Computed values

Q: What does ωB97X-D3(BJ) give for gaseous Ru(iPrCp)2 (name: bis(isopropylcyclopentadienyl)ruthenium)?
A: The net atomic charge of ruthenium in the Hirshfeld scheme is 0.30 e and the Hirshfeld charge on each isopropylcyclopentadienyl ligand is -0.15 e.